First-principles data

r²SCAN gives an O vacancy occupied by a single H atom in amorphous In-Ga-Zn-O (In:Ga:Zn = 3:2:1) (remark: a learned potential made the glass; not checked against measurements; the RPA puts such levels lower in energy; leaves out sites that trap nothing; some of its traps are shallow in r2SCAN, and may ionise in a larger cell) a standard deviation over sites of the transition level (+1/-1) of 0.17 eV and a standard deviation over sites of the transition level (+1/-1, after any downhill hop at each charge) of 0.14 eV.
RPBE predicts that ordinary In–O bond in the vicinity of the interface of amorphous HfO2 on amorphous In3GaZn2O8 (2.3 Å into the amorphous In3GaZn2O8 from interface 1, total charge 0, reaction: among the atoms of In-O + HF, a step that breaks O-H and forms O-H) (remark: one path at one site in one model; not checked against measurements) has an energy of the initial state relative to the neutral site alone and HF in the gas of 0.60 eV and an energy of the final state relative to the neutral site alone and HF in the gas of 0.94 eV.
r²SCAN gives an O atom (bonded to 3 Ga; 3.12 Å from the defect) at interstitial H (charge -1; as a hydroxyl; nearest metals Ga at 2.4 Å, Zn at 2.6 Å, Zn at 2.6 Å, In at 2.8 Å and Ga at 2.9 Å) in amorphous In-Ga-Zn oxide (In:Ga:Zn = 2:2:1) (remark: such values missed their lab check; a learned potential made the glass; it may ionize in a larger cell; metals trap two of the electrons, and in HSE06 such forms are almost never as stable as charge +1) a quadrupole coupling C_Q of ¹⁷O of 4.62 MHz and a field-gradient asymmetry η of 0.34.
r2SCAN on HSE06 geometries gives a gallium vacancy in gallium mononitride (GaN) (charge -2, spin 1/2, about Cs symmetry, nucleus: N with 4 Ga at 1.94 to 1.96 Å, 2.97 Å from the atom with the most spin, mean of 2 alike) a quadrupole coupling eQVzz/h of ¹⁴N of -0.06 MHz and a net spin on the atom (in its Voronoi cell) of 0.038 electrons.
r2SCAN (VASP) gives substitutional Nb on the Al sublattice at an anti-phase boundary on (111) in scandium trialuminide (Al3Sc) (Pm-3m, No. 221) (with a shift of 1/2[1-10]) a Bader charge of Nb (on the site nearest the fault plane) of -0.5 e, a shortest Nb-Al distance (on the site nearest the fault plane) of 2.809 Å, a displacement of Nb off its site (on the site nearest the fault plane) of 0.08 Å, a Bader charge of Nb (far from the fault) of -0.4 e, a shortest Nb-Al distance (far from the fault) of 2.827 Å and a displacement of Nb off its site (far from the fault) of 0.01 Å.
LAK on r2SCAN geometries predicts that a Zn atom (bonded to 4 O; 3.38 Å from the defect) at an O vacancy (charge +2; the missing O was bonded to 1 In and 3 Zn; nearest metals Zn at 2.0 Å, Zn at 2.2 Å, Zn at 2.5 Å, In at 2.6 Å and Zn at 3.4 Å) in amorphous ternary oxide containing indium and zinc in a mole ratio of 1 to 1 (remark: such values missed their lab check; a learned potential made the glass) has a quadrupole coupling C_Q of ⁶⁷Zn of -27.8 MHz.
scalar-relativistic PBE0 gives an isolated pair of neutral Cd and Ba atoms (lowest electronic state found, classical scattering by the repulsive part of the potential, by centre-of-mass energy) (remark: not checked against measurements) a momentum-transfer cross section (at 100 eV) of 5.67 Å², a momentum-transfer cross section (at 300 eV) of 3.62 Å², a momentum-transfer cross section (at 1000 eV) of 2.08 Å² and a momentum-transfer cross section (at 3000 eV) of 1.12 Å².
HSE06 at r2SCAN's lattice gives interstitial hydrogen neighboring an arsenic vacancy in aluminium arsenide (AlAs) (charge -2, Cs symmetry) a bond length H-Al (the shortest at the defect, 64-site cell, one k-point) of 1.629 Å.
r²SCAN predicts that an In atom (bonded to 6 O; 3.20 Å from the defect) at interstitial H (charge -1; as H on metal; nearest metals Ga at 1.6 Å, In at 2.5 Å, In at 2.8 Å, In at 3.1 Å and Ga at 3.2 Å) in am-InGaZnO4 (remark: not checked against measurements; a learned potential made the glass; usually not the lowest form at this charge; without the cell's charged background, about 0.2 eV higher per unit of positive charge; with the core hole its sign may differ) has an initial-state In 1s binding-energy shift (relative to its element's mean in the defect-free film) of -0.05 eV and an initial-state In 1s binding-energy shift (relative to the same atom without the defect) of -0.08 eV.
ωB97M-V/SMD//B3LYP-D4 gives the second intermediate in the aqueous cleavage of the Si-O bond of Si(OH)3-OSiH3 (a cluster model of SiO2) by H2F3⁻ (3 further explicit waters, etchant at 1 mol/L, associative path; at this point: adduct) a Si-O Wiberg bond order (bond to the leaving group) of 0.53, an intrinsic atomic orbital charge on the central Si of 1.91 e, an intrinsic atomic orbital charge on the leaving O of -1.01 e and a Si-F Wiberg bond order (new bond) of 0.47.
scalar-relativistic r2SCAN gives an isolated pair of neutral H and Te atoms (lowest electronic state found, spin-unrestricted) an expectation value of S² (1.2 Å apart) of 0.76, an expectation value of S² (1.3 Å apart) of 0.76 and an expectation value of S² (1.4 Å apart) of 0.76.
rev-vdW-DF2//r2SCAN+rVV10 predicts that MoF6 adsorbate on the (110) face of fluorinated rutile TiO2, 5.2 terminal F/nm² and 5.2 bridging F/nm² (coverage 0.87 per nm², intact) (remark: not checked against measurements; depends on the slab's thickness; the surface is metastable, as it has a lower form) has an adsorption energy (negative if bound) of -0.20 eV.
ωB97M-V//r2SCAN+rVV10 predicts that N2O on β-Si3N4(0001) (6.0 F/nm², 6.0 NH/nm²) (coverage 0.67 per nm², intact) (remark: not checked against measurements) has an adsorption energy (negative if bound) of -0.26 eV.
HSE06 on r2SCAN+rVV10 geometries predicts that orthorhombic antipolar ZrO2 (space group No. 61, Pbca) containing silicon on 6.25% of its cation sites (clamped to the polar phase's (111) plane at -2% biaxial strain, in its own lowest orientation, one quasi-random Zr30Si2O64 cell) (remark: not checked against measurements; the polar phase is strongly distorted) has a highest filled level relative to the polar Pca21 film's (aligned at the anions) of 0.13 eV and a lowest empty level relative to the polar Pca21 film's (aligned at the anions) of -0.22 eV.
r2SCAN on HSE06 geometries predicts that a substitutional vanadium atom in elemental silicon (Si) (charge 0, spin 1/2, about D2d symmetry, nucleus: V with 4 Si at 2.45 to 2.46 Å, part of the defect and with the most spin) (remark: the ground state is unsure; sensitive to the k-mesh) has a net spin on the atom (in its Voronoi cell) of 1.338 electrons.
r2SCAN+rVV10 with HSE06 band edges gives silicon at the molybdenum position in 2H-molybdenum(IV) telluride (remark: a charge may not be stable) a highest stable charge of 2 e and a lowest stable charge of -2 e.
ωB97M-V/C-PCM//B3LYP-D4 predicts that the transformation of HCl plus S(GeH3)(GeH2OH) into GeH2Cl(OH) plus SH(GeH3) under aqueous conditions (undissociated molecules at 1 mol/L in pure water, no explicit solvent) (remark: checked against only a few measurements) has a Gibbs energy of reaction at 25 °C of -29.2 kJ/mol.
r²SCAN gives Sb on As's site in cubic BAs (F-43m) (neutral) a distance from Sb to B (the 4 nearest B) of 2.20 Å and a stretching force constant between Sb and B (the 4 nearest B) of 9.8 eV/Å².
rev-vdW-DF2 predicts that H scission step SiHOC(CF3)(CHC(CF3)(O))* → SiOC(CF3)(CHC(CF3)(O))* + H* on the (111) facet of Ir (remark: not checked against measurements) has a reaction energy (each species adsorbed separately) of -0.02 eV.
PBEsol predicts that a ruthenium-on-aluminum antisite defect in B2 ruthenium monoaluminide (remark: not checked against measurements) has a change in formation energy at a hydrostatic volume change of -1.5% of 41 meV, a change in formation energy at a hydrostatic volume change of +1.5% of -36 meV, a change in formation energy at -2% biaxial strain in the (001) plane of 53 meV, a change in formation energy at +2% biaxial strain in the (001) plane of -51 meV, a change in formation energy at -1% strain under uniaxial stress along [100] of 9 meV and a change in formation energy at +1% strain under uniaxial stress along [100] of -10 meV.
r2SCAN + defect scattering theory predicts that a substitutional silicon atom in aluminium (Al) (Fm-3m, No. 225) has a residual resistivity in the dilute limit of 0.717 μΩ cm per at.%.
r²SCAN predicts that D019 Al3Y (P63/mmc) (remark: not checked against measurements) has a share of the projected density of states at the Fermi level (Y s orbitals) of 1 %, a share of the projected density of states at the Fermi level (Y p orbitals) of 1 %, a share of the projected density of states at the Fermi level (Y d orbitals) of 40 %, a share of the projected density of states at the Fermi level (Al s orbitals) of 7 %, a share of the projected density of states at the Fermi level (Al p orbitals) of 50 % and a share of the projected density of states at the Fermi level (Al d orbitals) of 2 %.
RPBE//r2SCAN+rVV10 gives a rearranged model of free-OH-bearing amorphous SiO2 with HCl adsorbed at an areal density of 2.8 nm⁻² (1.45 nm² cell) (remark: a rebuilt layer, which a real surface needn't reach; one patch of a glass that a learned potential made) a shift of the vacuum level from the unmodified surface (against the potential deep in the slab) of 0.44 eV.
ωB97M-V/C-PCM//B3LYP-D4 gives the acidic hydrolysis of SiCl(OH)2-Cl with H3O⁺ in aqueous solution (Si–Cl bond scission) (3 further explicit waters, etchant at 1 mol/L, associative path) (remark: this method missed its lab check; the change with temperature is unreliable; probably too high, as the hydronium must stay beside the bond) a log10 of the Eyring rate per bond in s⁻¹ (80 °C, 1 mol/L of etchant) of 0.5 and a log10 of the Eyring rate per bond in s⁻¹ (160 °C, 1 mol/L of etchant) of 0.8.
PBEsol predicts that a 6-atom W cluster on bare β-Mo2N(001) (lowest heaped or upright form) has a shortest W-W distance within the cluster of 2.47 Å, a shortest distance to a surface N atom of 2.01 Å, a net Bader charge on the cluster of 0.43 e, a net Hirshfeld spin moment on the cluster of 0.0 μB and an adhesion energy against the free cluster frozen in this shape (positive if bound) of 19.48 eV.
scalar-relativistic r2SCAN predicts that the neon–magnesium neutral-atom pair in isolation (lowest electronic state found, relative to the separate atoms) (remark: not checked against measurements) has an interaction energy (1.4 Å apart) of 4.919 eV, an interaction energy (1.5 Å apart) of 3.272 eV, an interaction energy (1.6 Å apart) of 2.261 eV, an interaction energy (1.8 Å apart) of 1.216 eV, an interaction energy (2 Å apart) of 0.742 eV and an interaction energy (2.2 Å apart) of 0.483 eV.
RPBE//rev-vdW-DF2 predicts that the (0001) surface of TaSi2 (P6422) (remark: not checked against measurements) has a surface energy of 2.2 J/m².
HSE06 gives a vacancy of O next to a vacancy of O in Si2N2O (Cmc21) (in its lowest form at each charge) (remark: the supercell may bias an open shell's anisotropy; not checked against measurements) a lowest principal value of the elastic dipole (positive if it expands the crystal) (charge -1, Fermi level at the valence band top) of -33.2 eV, a middle principal value of the elastic dipole (positive if it expands the crystal) (charge -1, Fermi level at the valence band top) of -9.6 eV and a highest principal value of the elastic dipole (positive if it expands the crystal) (charge -1, Fermi level at the valence band top) of -2.0 eV.
LAK on r2SCAN geometries predicts that a Ga atom (bonded to 4 O; 3.11 Å from the defect) at interstitial H (charge -1; as H on metal; nearest metals In at 1.8 Å, In at 2.0 Å, Ga at 2.8 Å, In at 3.0 Å and Ga at 3.1 Å) in amorphous ternary oxide containing indium and gallium in a mole ratio of 3 to 1 (remark: such values missed their lab check; a learned potential made the glass; usually not the lowest form at this charge) has a quadrupole coupling C_Q of ⁷¹Ga of 17.1 MHz.
RPBE + a wind-force scattering model gives the exchange of a host Al atom with a neighboring Al vacancy in tantalum trialuminide (Al3Ta) (I4/mmm, No. 139) (2.86 Å jump with fractional vector 0, -0.5, 0.25, from the 2b Al site to the 4d Al site, D022 structure) (remark: the same calculation in r2SCAN missed its lab check; may be far off, as the crystal has few carriers; the calculated sign isn't robust; its sign is often wrong in transition metals) an electron-wind coefficient K, the wind's effective charge times the resistivity (negative if pushed along the electron flow) (current along the jump) of -22 μΩ cm.
RPBE-D3//r2SCAN+rVV10 gives acetic acid adsorbed on hydroxylated wurtzite ZnO(10-10), with 3.0 terminal OH, 3.0 bridging OH and 3.0 H2O per nm² (coverage 0.75 per nm², reacted: split into C2H3O2 (on Zn) and H (on O), 1 O-H bond opened) (remark: not checked against measurements; other products may be lower) a reactive adsorption energy from the gas (negative if exothermic) of -0.84 eV.
PBEsol on r2SCAN geometries gives Li interstitial in a-TiN (relaxed from the largest voids, mean over sites) (remark: not checked against measurements; a learned potential made the glass; the glass settled further at some sites) a solution energy (against bulk Li) of -0.69 eV.